Computed values

A neutral vacant platinum site (Va_Pt) in Rh3Pt (No. 194) (supercell of 24 atoms, under platinum-rich conditions) was studied in DFT (r2SCAN), where its defect formation energy equals 1.45 eV.

A neutral vacant lead site (Va_Pb) in La2PbI2 (No. 164) (35-atom host supercell, chemical potentials taken from the elemental phases) was studied in r²SCAN+D3(BJ) (remark: doubtful), where its defect formation energy equals 3.10 eV.

A neutral iridium interstitial (Ir_i) in BaPtIrGe2 (No. 119) (25-atom host supercell, chemical potentials taken from the elemental phases) was studied in DFT (r2SCAN) (remark: doubtful: it includes the strain energy of another functional's geometry), where its defect formation energy equals 1.92 eV.

A neutral nitrogen interstitial defect (N_i) in La2Ir4ZnGe3 (No. 115) (30-atom host supercell, chemical potentials taken from the elemental phases) was studied in DFT (r2SCAN), where its defect formation energy equals 0.89 eV.

A neutral vacant tungsten site (Va_W) (next to 5 V and 9 W) in V3W5 (No. 123) (supercell of 32 atoms, under vanadium-rich conditions) was studied in DFT (r2SCAN), where its defect formation energy equals 4.05 eV.

A neutral H interstitial in Hf2Se3 (R-3) (30-atom cell, Se-rich) was studied in r²SCAN-L (remark: doubtful: it includes the strain energy of another functional's geometry), where its defect formation energy equals 0.19 eV.

Within DFT (r2SCAN), a neutral vacant phosphorus site (Va_P) in Cr6AlP (No. 200) (32-atom host supercell, chemical potentials taken from the elemental phases) is found to have a defect formation energy of 4.64 eV.

A neutral Sn vacancy (8-fold site) in CsRb3Cd2Sn2 (Pm) (32-atom cell, from the pure elements) was studied in DFT (PBEsol) (remark: doubtful), where its defect formation energy equals 1.56 eV.

Within r²SCAN+D3(BJ), a neutral vacant magnesium site (Va_Mg) (site 1 of 3) in Mg7Sb (No. 187) (supercell of 48 atoms, under magnesium-rich conditions) (remark: doubtful: it includes the strain energy of another functional's geometry) is found to have a defect formation energy of 1.13 eV.

Neutral manganese on the niobium site (Mn_Nb) in Nb2Mn3Pt (No. 166) (24-atom host supercell, chemical potentials taken from the elemental phases) was studied in DFT (r2SCAN) (remark: doubtful), where its defect formation energy equals -0.75 eV.

Neutral hafnium on the magnesium site (Hf_Mg) in MgHfPtZn (No. 216) (32-atom host supercell, chemical potentials taken from the elemental phases) was studied in hybrid DFT (HSE06) (remark: doubtful: it includes the strain energy of another functional's geometry), where its defect formation energy equals 0.19 eV.

Within DFT (r2SCAN), a neutral vacant platinum site (Va_Pt) in ZrPtPd2 (No. 123) (32-atom host supercell, chemical potentials taken from the elemental phases) is found to have a defect formation energy of 2.76 eV.

Within r²SCAN+SOC, a neutral vacant selenium site (Va_Se) in La2PtSe (No. 194) (32-atom host supercell, chemical potentials taken from the elemental phases) is found to have a defect formation energy of 4.60 eV.

Within DFT (r2SCAN), a neutral Au interstitial in CaAu7 (Fm-3m) (32-atom cell, Ca-rich) (remark: doubtful) is found to have a defect formation energy of 1.57 eV.

Within r²SCAN+SOC, a neutral iridium interstitial (Ir_i) in Sr2IrPt3Al4 (No. 115) (30-atom host supercell, chemical potentials taken from the elemental phases) (remark: doubtful: it includes the strain energy of another functional's geometry) is found to have a defect formation energy of 1.97 eV.

Within DFT-LDA, a neutral vacant niobium site (Va_Nb) in NbMoSe2Te2 (No. 187) (24-atom host supercell, chemical potentials taken from the elemental phases) (remark: doubtful: it includes the strain energy of another functional's geometry) is found to have a defect formation energy of 4.63 eV.

Within PET-MAD-S 1.6 (machine-learned potential), a neutral N interstitial in HfTa2Nb3N6 (P-6m2) (48-atom cell, from the pure elements) is found to have a defect formation energy of 4.65 eV.

A neutral vacant silicon site (Va_Si) (site 2 of 2) in B3Si (No. 74) (supercell of 32 atoms, under boron-rich conditions) was studied in AM05 (remark: doubtful: it includes the strain energy of another functional's geometry), where its defect formation energy equals 3.51 eV.

Within DFT (r2SCAN), a neutral vacant indium site (Va_In) (site 1 of 2) in Pd3InAs (No. 1) (30-atom host supercell, chemical potentials taken from the elemental phases) is found to have a defect formation energy of 1.88 eV.

Within vdW-DF, a neutral vacant nitrogen site (Va_N) (site 2 of 2) in In3NP2 (No. 156) (36-atom host supercell, chemical potentials taken from the elemental phases) (remark: doubtful: it includes the strain energy of another functional's geometry) is found to have a defect formation energy of 0.93 eV.

Within hybrid DFT (HSE06), a neutral O vacancy (site 3 of 5) in LaBSiO5 (P31) (24-atom cell, from the pure elements) is found to have a defect formation energy of 5.97 eV.

Within DFT (PBEsol), a neutral bismuth interstitial (Bi_i) in Y4Bi3 (No. 220) (supercell of 28 atoms, under yttrium-rich conditions) is found to have a defect formation energy of 5.18 eV.

A neutral P vacancy (next to 1 Ga and 3 In) in In4GaP2As3 (P1) (30-atom cell, from the pure elements) was studied in PET-OMat-S (machine-learned potential), where its defect formation energy equals 2.28 eV.

Neutral phosphorus on the aluminum site (P_Al) in In3AlN2P2 (No. 25) (32-atom host supercell, chemical potentials taken from the elemental phases) was studied in WC (remark: doubtful: it includes the strain energy of another functional's geometry), where its defect formation energy equals 1.72 eV.

A neutral aluminum interstitial (Al_i) in InGa5Al2N8 (No. 156) (48-atom host supercell, chemical potentials taken from the elemental phases) was studied in r²SCAN+D4, where its defect formation energy equals 5.51 eV.

Within DFT (r2SCAN), a neutral vacant tantalum site (Va_Ta) (12-fold site) in Ta7Ir (No. 200) (supercell of 32 atoms, under tantalum-rich conditions) is found to have a defect formation energy of 3.39 eV.

Within hybrid DFT (HSE06), a neutral oxygen interstitial defect (O_i) in TaRh7 (No. 225) (supercell of 32 atoms, under rhodium-rich conditions) (remark: doubtful: it includes the strain energy of another functional's geometry) is found to have a defect formation energy of 0.20 eV.

Within MS-PBEl, a neutral vacant fluorine site (Va_F) (site 3 of 3) in TiGaF5 (No. 15) (28-atom host supercell, chemical potentials taken from the elemental phases) (remark: doubtful: it includes the strain energy of another functional's geometry) is found to have a defect formation energy of 3.81 eV.

Within r²SCAN+D3(BJ)-ATM, neutral sulfur on the mercury site (S_Hg) in HgZn2S2Te (No. 156) (24-atom host supercell, chemical potentials taken from the elemental phases) is found to have a defect formation energy of 2.27 eV.

Within DFT (r2SCAN), a neutral vacant zinc site (Va_Zn) (next to 1 Ti and 10 Zn) in TiZn6 (No. 166) (supercell of 28 atoms, under zinc-rich conditions) is found to have a defect formation energy of 1.03 eV.

Neutral tellurium on the iodine site (Te_I) in Cs4TeHI (No. 107) (35-atom host supercell, chemical potentials taken from the elemental phases) was studied in DFT (r2SCAN), where its defect formation energy equals 2.13 eV.

Neutral chromium on the titanium site (Cr_Ti) in Ti2CrCN2 (No. 71) (30-atom host supercell, chemical potentials taken from the elemental phases) was studied in hybrid DFT (HSE06) (remark: doubtful: it includes the strain energy of another functional's geometry), where its defect formation energy equals 2.35 eV.